Simulation summary

Calculations on V5CoSi2 [P-4m2, No. 115] with r²SCAN yield a crystallographic density Dx of 6.26 g/cm3, an energy above the lowest-energy combination of other phases of 5 meV per atom, a cohesive energy of 5.17 eV/atom and a N(EF) of 0.74 per eV per atom. Calculations on In(101) (I4/mmm) on HfS2(0001) (P-3m1) with r2SCAN+rVV10 yield a minimum interfacial distance of 2.97 Å and an interfacial dipole of -1.29 eV. Calculations on a NdTe(100) (Fm-3m)/SiC(110) (F-43m) Schottky contact with r2SCAN+rVV10 with HSE06 band edges (remark: this method failed a lab check: a barrier's change between two metals on one substrate; 4f levels left out) yield an n-type barrier height of 0.829 eV and a p-type barrier height of 1.39 eV. With r2SCAN+rVV10, we obtain for Ga2O3(01-12) (R-3c) on SnWO4(010) (Pnna) a work of separation per unit area of 0.887 J m⁻², a minimum interfacial distance of 2.19 Å and an interfacial dipole of 0.521 eV.